First-principles data

- Ti3Tc in Immm: r2SCAN volumetric mass density 6.23 g/cm^3, energy relative to competing phases -15 meV/atom, E$_{coh}$ per atom 5.40 eV per atom, electronic density of states at the Fermi level N(E$_F$) 1.03 per eV per atom
- SrFeSbO$_5$ in No. 15: r2SCAN+U volumetric mass density 5.22 g/cm^3, energy relative to competing phases 18 meV/atom
- Ba$_3$In$_2$O$_6$ in No. 139: r2SCAN volumetric mass density 6.40 g/cm^3, energy relative to competing phases -16 meV/atom, E$_{coh}$ per atom 4.94 eV per atom
- Cu2ZnSnTe2S2 in C2: r2SCAN+rVV10 volumetric mass density 5.56 g/cm^3, energy relative to competing phases 58 meV/atom, E$_{coh}$ per atom 3.45 eV per atom
- Cs$_3$FeO$_3$ in No. 14: r2SCAN volumetric mass density 5.02 g/cm^3, energy relative to competing phases -2 meV/atom, E$_{coh}$ per atom 3.73 eV per atom
- Ag2CdSiS4 in I-42m: r2SCAN volumetric mass density 4.51 g/cm^3, energy relative to competing phases 14 meV/atom
- YPt$_2$Zn$_4$ in No. 136: r2SCAN volumetric mass density 10.50 g/cm^3, energy relative to competing phases -12 meV/atom, E$_{coh}$ per atom 3.77 eV per atom, electronic density of states at the Fermi level N(E$_F$) 0.33 per eV per atom
- NbSiSb in No. 129: r2SCAN volumetric mass density 7.34 g/cm^3, energy relative to competing phases -26 meV/atom, E$_{coh}$ per atom 4.99 eV per atom, electronic density of states at the Fermi level N(E$_F$) 0.16 per eV per atom
- Li$_5$MnF$_8$ in No. 65: r2SCAN+U volumetric mass density 2.90 g/cm^3, energy relative to competing phases 50 meV/atom
- Cd$_8$Te$_7$S in No. 111: r2SCAN+rVV10 volumetric mass density 5.66 g/cm^3, energy relative to competing phases 12 meV/atom, E$_{coh}$ per atom 2.48 eV per atom
- Sc$_3$C$_2$ in No. 166: r2SCAN+rVV10 volumetric mass density 3.17 g/cm^3, energy relative to competing phases 52 meV/atom, E$_{coh}$ per atom 6.21 eV per atom, electronic density of states at the Fermi level N(E$_F$) 0.26 per eV per atom
- Pd5InAs in P4/mmm: r2SCAN volumetric mass density 10.53 g/cm^3, energy relative to competing phases -41 meV/atom, electronic density of states at the Fermi level N(E$_F$) 0.16 per eV per atom
- Sc$_5$SbSe$_5$ in No. 8: r2SCAN volumetric mass density 4.91 g/cm^3, energy relative to competing phases 27 meV/atom, E$_{coh}$ per atom 4.98 eV per atom, electronic density of states at the Fermi level N(E$_F$) 0.42 per eV per atom
- ZrV$_3$O$_9$ in No. 9: r2SCAN+U volumetric mass density 2.92 g/cm^3, energy relative to competing phases 50 meV/atom
- Sc2Nb3Si3 in Cmcm: r2SCAN volumetric mass density 5.43 g/cm^3, energy relative to competing phases 25 meV/atom, E$_{coh}$ per atom 5.91 eV per atom, electronic density of states at the Fermi level N(E$_F$) 0.54 per eV per atom
- ZrFe$_3$ in No. 166: r2SCAN volumetric mass density 7.53 g/cm^3, energy relative to competing phases 21 meV/atom, E$_{coh}$ per atom 5.06 eV per atom, electronic density of states at the Fermi level N(E$_F$) 0.41 per eV per atom
- Mg$_3$MnNi$_8$ in No. 160: r2SCAN volumetric mass density 6.55 g/cm^3, energy relative to competing phases 24 meV/atom, E$_{coh}$ per atom 3.96 eV per atom, electronic density of states at the Fermi level N(E$_F$) 0.74 per eV per atom
- Li$_2$CuW$_2$O$_8$ in No. 2: r2SCAN+U volumetric mass density 6.85 g/cm^3, energy relative to competing phases -12 meV/atom
- Ca$_2$Cu$_{12}$Zn$_5$ in No. 166: r2SCAN volumetric mass density 7.23 g/cm^3, energy relative to competing phases 28 meV/atom, E$_{coh}$ per atom 3.18 eV per atom, electronic density of states at the Fermi level N(E$_F$) 0.35 per eV per atom
- Ag$_2$CdGeSe$_4$ in No. 7: r2SCAN+rVV10 volumetric mass density 5.73 g/cm^3, energy relative to competing phases 7 meV/atom, E$_{coh}$ per atom 3.17 eV per atom
- NbVInC in No. 186: PBEsol volumetric mass density 7.89 g/cm^3, energy relative to competing phases 20 meV/atom, electronic density of states at the Fermi level N(E$_F$) 0.55 per eV per atom
- Li$_3$YIn$_4$ in No. 229: r2SCAN+rVV10 volumetric mass density 5.37 g/cm^3, energy relative to competing phases 58 meV/atom, E$_{coh}$ per atom 2.87 eV per atom, electronic density of states at the Fermi level N(E$_F$) 0.39 per eV per atom
- CsTlMnCl$_4$ in No. 11: r2SCAN+U+rVV10 volumetric mass density 4.14 g/cm^3, energy relative to competing phases 54 meV/atom
- Mn3CrSe6 in R-3: r2SCAN volumetric mass density 5.43 g/cm^3, energy relative to competing phases 43 meV/atom, E$_{coh}$ per atom 3.60 eV per atom, electronic density of states at the Fermi level N(E$_F$) 0.36 per eV per atom
- Ag$_2$HgSnSe$_2$S$_2$ in No. 5: r2SCAN+rVV10 volumetric mass density 6.09 g/cm^3, energy relative to competing phases 28 meV/atom, E$_{coh}$ per atom 3.02 eV per atom
- Cd$_5$Se$_4$S in No. 156: r2SCAN+rVV10 volumetric mass density 5.45 g/cm^3, energy relative to competing phases 5 meV/atom, E$_{coh}$ per atom 2.79 eV per atom
- NaTl$_2$MoF$_6$ in No. 225: r2SCAN+U volumetric mass density 6.67 g/cm^3, energy relative to competing phases -43 meV/atom; vs measured: density = 6.45 g/cm³ (elpasolite, powder)
- Ni$_2$TiSi in No. 194: r2SCAN volumetric mass density 6.50 g/cm^3, energy relative to competing phases 43 meV/atom, E$_{coh}$ per atom 5.37 eV per atom, electronic density of states at the Fermi level N(E$_F$) 0.74 per eV per atom
- Tm$_4$Bi$_3$Te in No. 65: r2SCAN+rVV10 volumetric mass density 10.18 g/cm^3, energy relative to competing phases 1 meV/atom, electronic density of states at the Fermi level N(E$_F$) 0.24 per eV per atom
- calcium orthotellurate (Ca$_3$TeO$_6$) in No. 148: r2SCAN volumetric mass density 4.06 g/cm^3, energy relative to competing phases -75 meV/atom, E$_{coh}$ per atom 5.18 eV per atom
- Pt3Pb2Te2 in R-3m: r2SCAN volumetric mass density 12.44 g/cm^3, energy relative to competing phases 108 meV/atom, E$_{coh}$ per atom 4.16 eV per atom, electronic density of states at the Fermi level N(E$_F$) 0.42 per eV per atom
- Na$_2$FeF$_5$ in No. 15: r2SCAN+U volumetric mass density 3.08 g/cm^3, energy relative to competing phases 11 meV/atom